{"compound": "aqueous-phase ligand substitution step [MoO3F2(H2O)]²⁻ + HF ⇄ [MoO2F3(OH)]²⁻ + H2O", "method": "ωB97M-V/SMD//B3LYP-D4 with no outer waters", "remark": "not checked against measurements, and ωB97M-V/SMD's mean absolute error on binding constants is 8.1 log units", "log_10 K (25 °C)": 7.7, "ΔrG° at 25 °C [kJ mol⁻¹]": -43.9}
{"compound": "the aqueous equilibrium [SiO(OH)3]⁻ + C6H6O3 ⇌ [Si(C6H5O3)(OH)4]⁻", "system": "ligand, in any protonation state: maltolate", "method": "PBE0-D3(BJ)/SMD//B3LYP-D4 with 12 explicit outer waters", "remark": "not checked against measurements, and ωB97M-V/SMD's mean absolute error on binding constants is 1.8 log units", "log_10 K (25 °C)": -5.0}
{"compound": "the aqueous equilibrium [VO2(OH)2]⁻ + H4SiO4 ⇌ [VO2(H3SiO4)(OH)]⁻ + H2O", "system": "ligand, in any protonation state: silicate", "method": "PBE0-D3(BJ)/SMD//B3LYP-D4 with no outer waters", "remark": "not checked against measurements, and ωB97M-V/SMD's mean absolute error on binding constants is 8.1 log units", "log_10 K (25 °C)": 2.2}
{"compound": "the aqueous equilibrium [AsO2(OH)2]⁻ + C2H5NO2 + H2O ⇌ [As(C2H4NO2)(OH)5]⁻", "system": "ligand, in any protonation state: glycinate", "method": "ωB97M-V/C-PCM//B3LYP-D4 with no outer waters", "remark": "not checked against measurements, and ωB97M-V/SMD's mean absolute error on binding constants is 8.1 log units", "log_10 K (25 °C)": -4.1}
{"compound": "the aqueous equilibrium [TaO(OH)4(H2O)]⁻ + HF ⇌ [TaF(OH)5]⁻ + H2O", "method": "LC-ωPBE-D3(BJ)/SMD//B3LYP-D4 with no outer waters", "remark": "not checked against measurements, and ωB97M-V/SMD's mean absolute error on binding constants is 8.1 log units", "log_10 K (25 °C)": 12.7}
{"compound": "exchange reaction HF + [B(OH)4]⁻ ⇌ H2O + [BF(OH)3]⁻ in aq. solution", "method": "ωB97M-V/C-PCM//B3LYP-D4 with no outer waters", "remark": "not checked against measurements, and ωB97M-V/SMD's mean absolute error on binding constants is 8.1 log units", "log_10 K (25 °C)": 10.9}
{"compound": "[Sn(OH)4(H2O)2](aq) + H3PO4(aq) = [Sn(H2PO4)(OH)3(H2O)2](aq) + H2O", "system": "ligand, in any protonation state: phosphate", "method": "r2SCAN-D4/SMD//B3LYP-D4 with no outer waters", "remark": "not checked against measurements, and ωB97M-V/SMD's mean absolute error on binding constants is 8.1 log units", "log_10 K (25 °C)": 7.6}
{"compound": "binding of neutral C2H4O3 to [WO2(OH)2(H2O)2] in water yielding [WO(C2H2O3)(OH)2(H2O)] and 2 H2O", "system": "ligand, in any protonation state: glycolate", "method": "ωB97M-V/SMD//B3LYP-D4 with 12 explicit outer waters plus a DLPNO-CCSD(T) correction found without them", "remark": "not checked against measurements, and ωB97M-V/SMD's mean absolute error on binding constants is 1.8 log units", "log_10 K (25 °C)": 3.9}
{"compound": "[CrO2(O2)(H2O)](aq) + H2O2(aq) = [CrO(O2)2(H2O)](aq) + H2O", "system": "ligand, in any protonation state: peroxide", "method": "PBE0-D3(BJ)/SMD//B3LYP-D4 with 12 explicit outer waters", "remark": "not checked against measurements, and ωB97M-V/SMD's mean absolute error on binding constants is 1.8 log units", "log_10 K (25 °C)": 2.3}
{"compound": "binding of neutral HF to [TeF(OH)3(H2O)] in water yielding [TeF2(OH)2] and 2 H2O", "method": "ωB97M-V/C-PCM//B3LYP-D4 with no outer waters", "remark": "not checked against measurements, and ωB97M-V/SMD's mean absolute error on binding constants is 8.1 log units", "log_10 K (25 °C)": 6.1}
{"compound": "the aqueous equilibrium [TaO(OH)3(H2O)2] + HNO2 ⇌ [Ta(NO2)(OH)4(H2O)] + H2O", "system": "ligand, in any protonation state: nitrite", "method": "ωB97M-V/SMD//B3LYP-D4 with no outer waters", "remark": "not checked against measurements, and ωB97M-V/SMD's mean absolute error on binding constants is 8.1 log units", "log_10 K (25 °C)": 4.4, "ΔrG° at 25 °C [kJ mol⁻¹]": -24.9}
{"compound": "binding of neutral C4H6O6 to [Zr(OH)4(H2O)2] in water yielding [Zr(C4H3O6)(OH)(H2O)3] and 2 H2O", "system": "ligand, in any protonation state: L-tartrate", "method": "r2SCAN-D4/SMD//B3LYP-D4 with no outer waters", "remark": "not checked against measurements, and ωB97M-V/SMD's mean absolute error on binding constants is 8.1 log units", "log_10 K (25 °C)": 11.0}
{"compound": "exchange reaction HF + [TeOF4(OH)]⁻ ⇌ H2O + [TeOF5]⁻ in aq. solution", "method": "PBE0-D3(BJ)/SMD//B3LYP-D4 with no outer waters", "remark": "not checked against measurements, and ωB97M-V/SMD's mean absolute error on binding constants is 8.1 log units", "log_10 K (25 °C)": 1.0}
{"compound": "complexation reaction [ReO2F3(HF)] + HF → [ReOF5(H2O)] in water", "method": "LC-ωPBE-D3(BJ)/SMD//B3LYP-D4 with no outer waters", "remark": "not checked against measurements, and ωB97M-V/SMD's mean absolute error on binding constants is 8.1 log units", "log_10 K (25 °C)": -14.6}
{"compound": "[WO2Cl(OH)3]²⁻ + H⁺ + Cl⁻ ⇌ [WO2Cl2(OH)2]²⁻ + H2O in water", "method": "PBE0-D3(BJ)/SMD//B3LYP-D4 with no outer waters and a literature proton hydration energy", "remark": "not checked against measurements, and ωB97M-V/SMD's mean absolute error on binding constants is 8.1 log units", "log_10 K (25 °C)": 12.4}
{"compound": "aqueous equilibrium [CrO2Cl(OH)] + Cl⁻ + H2O + H⁺ ⇌ [CrO2Cl2(H2O)2]", "method": "r2SCAN-D4/SMD//B3LYP-D4 with no outer waters and a literature proton hydration energy", "remark": "not checked against measurements, and ωB97M-V/SMD's mean absolute error on binding constants is 8.1 log units", "log_10 K (25 °C)": -3.4}
{"compound": "aqueous-phase ligand substitution step [Ge(OH)6]²⁻ + C2H4O2 ⇄ [Ge(C2H3O2)(OH)5]²⁻ + H2O", "system": "ligand, in any protonation state: acetate", "method": "ωB97M-V/C-PCM//B3LYP-D4 with no outer waters", "remark": "not checked against measurements, and ωB97M-V/SMD's mean absolute error on binding constants is 8.1 log units", "log_10 K (25 °C)": 8.3}
{"compound": "complexation reaction [SiO2(OH)2]²⁻ + C3H4O4 = [Si(C3H2O4)(OH)4]²⁻ in water", "system": "ligand, in any protonation state: malonate", "method": "r2SCAN-D4/SMD//B3LYP-D4 with no outer waters", "remark": "not checked against measurements, and ωB97M-V/SMD's mean absolute error on binding constants is 8.1 log units", "log_10 K (25 °C)": 22.1}
{"compound": "[Ti(OH)4(H2O)2](aq) + CH4N2O(aq) = [TiO(CH4N2O)(OH)2(H2O)2](aq) + H2O", "system": "ligand, in any protonation state: urea", "method": "DLPNO-CCSD(T)/CBS//B3LYP-D4 plus ωB97M-V/SMD solvation with no outer waters", "remark": "not checked against measurements, and ωB97M-V/SMD's mean absolute error on binding constants is 8.1 log units", "log_10 K (25 °C)": 5.8}
{"compound": "[Zr(OH)4(H2O)2](aq) + C3H4O4(aq) = [Zr(C3H2O4)(OH)2(H2O)3](aq) + H2O", "system": "ligand, in any protonation state: malonate", "method": "DLPNO-CCSD(T)/CBS//B3LYP-D4 plus ωB97M-V/SMD solvation with no outer waters", "remark": "not checked against measurements, and ωB97M-V/SMD's mean absolute error on binding constants is 8.1 log units", "log_10 K (25 °C)": 9.1}
{"compound": "complexation reaction [TaF4(OH)(H2O)] + HF → [TaF5(H2O)2] in water", "method": "ωB97M-V/C-PCM//B3LYP-D4 with no outer waters", "remark": "not checked against measurements, and ωB97M-V/SMD's mean absolute error on binding constants is 8.1 log units", "log_10 K (25 °C)": -1.3}
{"compound": "the aqueous equilibrium [ZrCl(OH)(H2O)6]²⁺ + Cl⁻ + H⁺ ⇌ [ZrCl2(H2O)6]²⁺ + H2O", "method": "ωB97M-V/SMD//B3LYP-D4 with 12 explicit outer waters plus a DLPNO-CCSD(T) correction found without them", "remark": "not checked against measurements, and ωB97M-V/SMD's mean absolute error on binding constants is 1.8 log units", "log_10 K (25 °C)": -1.5}
{"compound": "binding of neutral C5H8O2 to [Hf(OH)4(H2O)2] in water yielding [Hf(C5H7O2)(OH)3(H2O)] and 2 H2O", "system": "ligand, in any protonation state: acetylacetonate", "method": "ωB97M-V/SMD//B3LYP-D4 with no outer waters", "remark": "not checked against measurements, and ωB97M-V/SMD's mean absolute error on binding constants is 8.1 log units", "log_10 K (25 °C)": 7.8, "ΔrG° at 25 °C [kJ mol⁻¹]": -44.6}
{"compound": "ligand exchange [Ti(OH)4(H2O)2] + CH3O3S⁻ + H⁺ → [Ti(CH3O3S)(OH)3(H2O)2] + H2O in water", "system": "ligand, in any protonation state: methanesulfonate", "method": "ωB97M-V/SMD//B3LYP-D4 with 12 explicit outer waters plus a DLPNO-CCSD(T) correction found without them", "remark": "not checked against measurements, and ωB97M-V/SMD's mean absolute error on binding constants is 1.8 log units", "log_10 K (25 °C)": 7.7}
{"compound": "[TiO(H2O)5]²⁺ + C2H5NO2 ⇌ [TiO(C2H5NO2)(H2O)4]²⁺ + H2O in water", "system": "ligand, in any protonation state: glycinate", "method": "r2SCAN-D4/SMD//B3LYP-D4 with no outer waters", "remark": "not checked against measurements, and ωB97M-V/SMD's mean absolute error on binding constants is 8.1 log units", "log_10 K (25 °C)": 4.9}
{"compound": "ligand exchange [Ti(OH)4(H2O)2] + NO3⁻ + H⁺ → [TiO(NO3)(OH)(H2O)3] + H2O in water", "system": "ligand, in any protonation state: nitrate", "method": "LC-ωPBE-D3(BJ)/SMD//B3LYP-D4 with no outer waters and a literature proton hydration energy", "remark": "not checked against measurements, and ωB97M-V/SMD's mean absolute error on binding constants is 8.1 log units", "log_10 K (25 °C)": 5.2}
{"compound": "complexation reaction [Sb(OH)3] + C2H5NO2 → [Sb(C2H4NO2)(OH)2(H2O)] in water", "system": "ligand, in any protonation state: glycinate", "method": "r2SCAN-D4/SMD//B3LYP-D4 with no outer waters", "remark": "not checked against measurements, and ωB97M-V/SMD's mean absolute error on binding constants is 8.1 log units", "log_10 K (25 °C)": -3.3}
{"compound": "[MoO2(OH)2(H2O)](aq) + C2H5NO2(aq) = [MoO2(C2H4NO2)(OH)(H2O)](aq) + H2O", "system": "ligand, in any protonation state: glycinate", "method": "PBE0-D3(BJ)/SMD//B3LYP-D4 with no outer waters", "remark": "not checked against measurements, and ωB97M-V/SMD's mean absolute error on binding constants is 8.1 log units", "log_10 K (25 °C)": 2.9}
{"compound": "aqueous-phase ligand substitution step [Hf(O2)(OH)4(H2O)]²⁻ + H2O2 ⇄ [Hf(HO2)(O2)(OH)3(H2O)]²⁻ + H2O", "system": "ligand, in any protonation state: peroxide", "method": "PBE0-D3(BJ)/SMD//B3LYP-D4 with no outer waters", "remark": "not checked against measurements, and ωB97M-V/SMD's mean absolute error on binding constants is 8.1 log units", "log_10 K (25 °C)": 2.7}
{"compound": "[TiO(H2O)5]²⁺ + NH2OH ⇌ [Ti(NH2O)(OH)(H2O)4]²⁺ + H2O in water", "system": "ligand, in any protonation state: hydroxylamine", "method": "ωB97M-V/SMD//B3LYP-D4 with no outer waters", "remark": "not checked against measurements, and ωB97M-V/SMD's mean absolute error on binding constants is 8.1 log units", "log_10 K (25 °C)": 7.9, "ΔrG° at 25 °C [kJ mol⁻¹]": -45.2}
{"compound": "aqueous-phase ligand substitution step [SiO2F(OH)]²⁻ + HF ⇄ [SiO2F2]²⁻ + H2O", "method": "PBE0-D3(BJ)/SMD//B3LYP-D4 with 12 explicit outer waters", "remark": "not checked against measurements, and ωB97M-V/SMD's mean absolute error on binding constants is 1.8 log units", "log_10 K (25 °C)": 4.6}
{"compound": "aqueous equilibrium [VO2(H2O)4]⁺ + Cl⁻ + H⁺ ⇌ [VOCl(OH)(H2O)3]⁺ + H2O", "method": "LC-ωPBE-D3(BJ)/SMD//B3LYP-D4 with no outer waters and a literature proton hydration energy", "remark": "not checked against measurements, and ωB97M-V/SMD's mean absolute error on binding constants is 8.1 log units", "log_10 K (25 °C)": 3.6}